Simulation summary

We ran DFT (r2SCAN) on a (11$\bar{2}$0)-oriented α-NiS surface (t$_{film}$ = 3.4 Å) (remark: doubtful: it includes the strain energy of another functional's geometry) and found that its surface energy σ is 0.17 J m⁻². When the (001) surface plane of manganese sulfide MnS$_2$ (Fd$\bar{3}$m, no. 227) (t$_{film}$ = 9.3 Å) is calculated with SevenNet-0 (machine-learned potential), the surface energy σ is 0.31 J m⁻². As measured, SiO2 (quartz, P3121) has a mean surface energy of 0.78 J/m² (powder). We ran DFT (r2SCAN) on a (0001)-oriented α-quartz SiO$_2$ surface (P3$_2$21, no. 154) (t$_{film}$ = 9.1 Å) (remark: doubtful: it includes the strain energy of another functional's geometry) and found that its surface energy σ is 2.57 J m⁻². When the (010) surface plane of Ta-W compound TaW (Cmmm, no. 65) (t$_{film}$ = 6.9 Å) is calculated with vdW-DF-cx (remark: doubtful: it includes the strain energy of another functional's geometry), the surface energy σ is 3.44 J m⁻². When a (10$\bar{1}$0)-oriented β-Pt$_2$Si surface (t$_{film}$ = 22.5 Å) is calculated with vdW-DF2 (remark: doubtful: it includes the strain energy of another functional's geometry), the surface energy σ is 0.78 J m⁻². We ran DFT (PBE) on the (10-10) surface of sudburyite (PdSb) (P63/mmc) (14.1 Å film) (remark: doubtful: it includes the strain energy of another functional's geometry) and found that its surface energy σ is 0.67 J m⁻². Experimentally, the (110) surface of GaAs (F-43m) has a surface energy of 0.86 J/m² (zinc-blende, (110) face). We ran MACE-MPA-0 (machine-learned potential) on the (110) surface plane of gallium arsenide GaAs (t$_{film}$ = 22.4 Å) and found that its surface energy σ is 0.57 J m⁻². We ran DFT (PBE) on a (100)-oriented ThCr2Si2-type LaPd$_2$As$_2$ surface (t$_{film}$ = 6.4 Å) (remark: doubtful: it includes the strain energy of another functional's geometry) and found that its surface energy σ is 1.00 J m⁻². When a (110)-oriented In2 O7 Si2 surface (C2/m, no. 12) (t$_{film}$ = 15.7 Å) is calculated with DFT (PBE), the surface energy σ is 0.78 J m⁻². Experiment gives TiO2 (rutile, P42/mnm) a mean surface energy of 2.2 J/m² (surface enthalpy). When the (001) surface of baddeleyite-type TiO2 (P21/c) (7.5 Å film) is calculated with DFT (PBE), the surface energy σ is 0.52 J m⁻². We ran DFT (PBE) on a (10$\bar{1}$0)-oriented C2 Si1 Zr1 surface (P6$_3$mc, no. 186) (t$_{film}$ = 5.7 Å) (remark: doubtful: it includes the strain energy of another functional's geometry) and found that its surface energy σ is 1.41 J m⁻². When the (001) surface of CrB-type CaSi (Cmcm) (9.7 Å film) is calculated with RPBE (remark: doubtful: it includes the strain energy of another functional's geometry), the surface energy σ is 0.62 J m⁻². When a (110)-oriented C1 Hf1 N1 Ti1 surface (P4/mmm, no. 123) (t$_{film}$ = 6.8 Å) is calculated with PET-OMat-S (machine-learned potential), the surface energy σ is 1.28 J m⁻². We ran DFT (PBEsol) on the (10$\bar{1}$0) surface plane of molybdenum nitride MoN (P6$_3$/mmc, no. 194) (t$_{film}$ = 7.4 Å) and found that its surface energy σ is 2.37 J m⁻². We ran DFT (PBE) on the (11$\bar{2}$0) surface plane of vanadium tungsten nitride VWN$_2$ (P$\bar{6}$m2, no. 187) (t$_{film}$ = 4.2 Å) and found that its surface energy σ is 2.70 J m⁻². When the (100) surface plane of titanium vanadium oxide TiVO$_4$ (Cmmm, no. 65) (t$_{film}$ = 9.7 Å) is calculated with DFT (PBEsol), the surface energy σ is 0.74 J m⁻².